First-principles data

When the reactant complex of the gas-phase reaction CoCp(CO) + Si(OH)3(Si(OH)3) → Co(Si(OH)3)2Cp(CO) (triplet; second reactant: a molecular model of an oxygen vacancy, which is an Si-Si bond; surface modeled: silica) is calculated with ωB97M-V//ωB97X-D3(BJ) (remark: not checked against measurements), the enthalpy at 298 K relative to the separated reactants is -49.5 kJ/mol.
We ran rev-vdW-DF2 on the CC(O)CHC(O)O/Rh(100) adsorption system and found that its net Bader charge on the adsorbate is -1.22 e, its work function change on adsorption (one adsorbate per 1.16 nm²) is 0.50 eV and its highest harmonic wavenumber of the adsorbate is 3061 cm-1.
When gaseous ScI2 (name: scandium diiodide) is calculated with binary-encounter-Bethe (BEB) theory on G0W0 levels//ωB97X-D3(BJ) (remark: not checked against measurements), the total electron-impact ionization cross section at 50 eV is 15.8 Å², the total electron-impact ionization cross section at 70 eV is 15.4 Å², the total electron-impact ionization cross section at 100 eV is 14.0 Å², the total electron-impact ionization cross section at 200 eV is 10.2 Å², the total electron-impact ionization cross section at 500 eV is 5.64 Å² and the total electron-impact ionization cross section at 1000 eV is 3.34 Å².
We ran harmonic transition-state theory on optB88-vdW//rev-vdW-DF2 on the reaction Ir(CH2CHCH2)3* → Ir(CH2CHCH2)2* + CH2CHCH2* on Ir(111) precovered with 5.0 O per nm² (1.61 nm² cell) (remark: the same calculation in rev-vdW-DF2 missed its lab check on clean surfaces' barriers; any barrier to entering the layer is left out; DFT didn't follow the whole path; may be too fast, as any rise to the separated fragments isn't counted) and found that its log10 of the reaction probability per collision from the gas (300 °C, if the layer doesn't block it) is 0.0.